First-principles data

When a Zn atom (bonded to 4 O; to 5 O without the defect; 3.46 Å from the defect) at an O vacancy holding two H (charge +2; as one H on metal and a hydroxyl; the missing O was bonded to 1 In, 1 Ga and 2 Zn; nearest metals Ga at 1.8 Å, Zn at 2.1 Å, In at 2.5 Å, Zn at 2.9 Å and Zn at 3.5 Å) in amorphous mixed oxide of indium, gallium and zinc in the atomic proportions 4:2:3 is calculated with LAK on r²SCAN geometries (remark: such values missed their lab check; a learned potential made the glass), the ⁶⁷Zn quadrupolar coupling constant C_Q is 11.6 MHz.
When dissociative electron ionisation of an isolated InH$_2$(OH$_2$) molecule into InH(OH$_2$)⁺, atomic hydrogen and 2 outgoing electrons is calculated with r²SCAN-D4//ωB97X-D3(BJ) (remark: not checked against measurements), the thermodynamic threshold (T = 0 K) is 8.72 eV.